Simulation summary

Q: What does r²SCAN give for sulfur replacing tellurium (S_Te) (next to 3 Cu and 1 Sn) in monoclinic Cu2SnTe3 in #8 (1 in 15)?
A: The electronic density of states near the Fermi level (within about 0.4 eV) is 0.175 states/eV per atom.